Calculated properties

[HSEsol+SOC] WMo2VSe8 in Pmm2, neutral Mo self-interstitial, 24-atom cell (remark: doubtful: the cells may differ in a second way, such as a distortion that only some of them made, so their differences needn't come from the stated change): mean density of states in a window of roughly ±0.4 eV centred on E_F = 0.093 states/eV per atom
[r2SCAN+rVV10] Mg9Si5 in P63/m, Sn substituting for Mg (4-fold site), 1 in 18: mean density of states in a window of roughly ±0.4 eV centred on E_F = 0.184 states/eV per atom
[BEEF-vdW] Hf2Ta2AlC3 in P63/mmc, Zr dopant on a Hf site, 25% Zr: mean density of states in a window of roughly ±0.4 eV centred on E_F = 0.261 states/eV per atom
[vdW-DF-cx] ordered Mg0.25Zn0.75Cu in P4/mmm, neutral Zn vacancy (site 3 of 3), 32-atom cell: mean density of states in a window of roughly ±0.4 eV centred on E_F = 0.262 states/eV per atom
[DFT (PBEsol)] RhP3 in Im-3, Ag dopant on a Rh site, 1 in 8: mean density of states in a window of roughly ±0.4 eV centred on E_F = 0.189 states/eV per atom
[DFT (PBEsol)] Sr3Zn11 in C2/m, neutral Zn vacancy (site 3 of 4), 28-atom cell: mean density of states in a window of roughly ±0.4 eV centred on E_F = 0.452 states/eV per atom
[MS-PBEl] ScZr3N in Pm-3m: mean density of states in a window of roughly ±0.4 eV centred on E_F = 0.892 states/eV per atom
[DFT (r2SCAN)] CrAu12In3 in P4/mmm, neutral O in an interstitial position, 32-atom cell: mean density of states in a window of roughly ±0.4 eV centred on E_F = 0.328 states/eV per atom, spin polarization P close to the Fermi level = -0.34 %, net spin magnetization integrated over the cell = 8.63 μB, maximum spin magnetic moment on a single atom = 3.966 μB
[r2SCAN+rVV10] Ta3RuSe8 in Cm, neutral Ta vacancy (site 1 of 2), 24-atom cell: mean density of states in a window of roughly ±0.4 eV centred on E_F = 0.551 states/eV per atom
[DFT (r2SCAN)] CaTa2NbO8 in Cm: mean density of states in a window of roughly ±0.4 eV centred on E_F = 0.266 states/eV per atom, enthalpy of mixing ΔH_mix from the Cm end members CaNb3O8 and CaTa3O8 = -12.44 meV per atom
[DFT (r2SCAN)] ScFe4Ga in F-43m, Cu dopant on a Fe site, 1 in 16: mean density of states in a window of roughly ±0.4 eV centred on E_F = 0.724 states/eV per atom, spin polarization P close to the Fermi level = -31.65 %, net spin magnetization integrated over the cell = 33.22 μB, maximum spin magnetic moment on a single atom = 2.567 μB
[WC] ordered PdIn0.75Al0.25 in P4/mmm (remark: doubtful): mean density of states in a window of roughly ±0.4 eV centred on E_F = 0.325 states/eV per atom
[HISS] α-SnO in P4/nmm, C substituting for O, 1 in 16 (remark: doubtful: the average over energy may be far from the value at the Fermi level itself, and can even change the other way): mean density of states in a window of roughly ±0.4 eV centred on E_F = 0.066 states/eV per atom
[r2SCAN+rVV10] LaNiAgSi2 in P4/nmm, neutral La vacancy, 30-atom cell: mean density of states in a window of roughly ±0.4 eV centred on E_F = 0.414 states/eV per atom
[DFT (r2SCAN)] Y4AlSe2 in Cmcm: mean density of states in a window of roughly ±0.4 eV centred on E_F = 0.643 states/eV per atom
[DFT (PBEsol)] Nb2Mo3N5 in P-6m2: mean density of states in a window of roughly ±0.4 eV centred on E_F = 0.435 states/eV per atom
[rev-vdW-DF2] SrWGaO5 in C2/c, Ta dopant on a W site, 1 in 4: mean density of states in a window of roughly ±0.4 eV centred on E_F = 0.289 states/eV per atom
[DFT (r2SCAN)] RuP in C2/m: mean density of states in a window of roughly ±0.4 eV centred on E_F = 0.416 states/eV per atom, modulus of rigidity (Hill average) = 50.34 GPa, modulus of elasticity (Hill average) = 140.2 GPa, Poisson's ratio from the Hill-averaged bulk and shear moduli = 0.393, longitudinal sound velocity v_l (polycrystalline) = 5.949 km/s, aggregate shear-wave velocity V_S = 2.501 km/s
[DFT (LDA)] Sc2Rh5CuB2 in P4/mbm, neutral Cu-on-Rh antisite (4-fold site), 40-atom cell: mean density of states in a window of roughly ±0.4 eV centred on E_F = 0.478 states/eV per atom
[DFT (LDA)] Y5Si3 in P63/mcm: mean density of states in a window of roughly ±0.4 eV centred on E_F = 0.699 states/eV per atom
[DFT (r2SCAN)] TiPt4Pd3Si8 in Pm, neutral Si vacancy (site 2 of 8), 32-atom cell: mean density of states in a window of roughly ±0.4 eV centred on E_F = 0.355 states/eV per atom
[DFT (r2SCAN)] Pd6Sn2Te in P-62m: mean density of states in a window of roughly ±0.4 eV centred on E_F = 0.350 states/eV per atom
[r2SCAN+SOC] ordered Sn0.1875Ge0.0625Si0.75 in Cm, Ga dopant on a Sn site (next to 3 Si and 1 Sn), 1 in 9 (remark: doubtful: the average over energy may be far from the value at the Fermi level itself, and can even change the other way): mean density of states in a window of roughly ±0.4 eV centred on E_F = 0.057 states/eV per atom
[DFT (PBEsol)] SrCeI4 in C2/c (remark: doubtful): mean density of states in a window of roughly ±0.4 eV centred on E_F = 1.327 states/eV per atom
[DFT (r2SCAN)] HfPdSi in P31m, neutral Si vacancy (next to 3 Hf and 6 Pd), 27-atom cell (remark: doubtful: the average over energy may be far from the value at the Fermi level itself, and can even change the other way): mean density of states in a window of roughly ±0.4 eV centred on E_F = 0.367 states/eV per atom
[N12] Ag5In3 in P3m1, neutral Ag vacancy (site 4 of 5), 32-atom cell: mean density of states in a window of roughly ±0.4 eV centred on E_F = 0.331 states/eV per atom
[DFT (PBEsol)] CuMnAs in P4/nmm, Co dopant on a Mn site, 1 in 8: mean density of states in a window of roughly ±0.4 eV centred on E_F = 0.457 states/eV per atom, spin polarization P close to the Fermi level = 8.61 %, net spin magnetization integrated over the cell = 2.691 μB, maximum spin magnetic moment on a single atom = 3.052 μB
[MS-PBEl] ordered W0.5Mo2.5Al in P-4m2, Ti dopant on a W site, 1 in 4: mean density of states in a window of roughly ±0.4 eV centred on E_F = 0.418 states/eV per atom
[DFT (PBEsol)] EuCo2P2 in I4/mmm, Ru dopant on a Co site, 1 in 10: mean density of states in a window of roughly ±0.4 eV centred on E_F = 1.474 states/eV per atom, spin polarization P close to the Fermi level = 62.11 %, net spin magnetization integrated over the cell = 38.53 μB, maximum spin magnetic moment on a single atom = 6.588 μB
[hybrid DFT (HSE06)] HfTaV2Ge2 in P4mm, neutral Ta vacancy, 24-atom cell: mean density of states in a window of roughly ±0.4 eV centred on E_F = 0.391 states/eV per atom
[DFT (PBEsol)] Ni2In3 in P-3m1, Sc dopant on a Ni site, 8.33% Sc: mean density of states in a window of roughly ±0.4 eV centred on E_F = 0.382 states/eV per atom
[hybrid DFT (HSE06)] TaW3 in P4/mmm, Nb dopant on a W site (next to 8 W), 1 in 24: mean density of states in a window of roughly ±0.4 eV centred on E_F = 0.347 states/eV per atom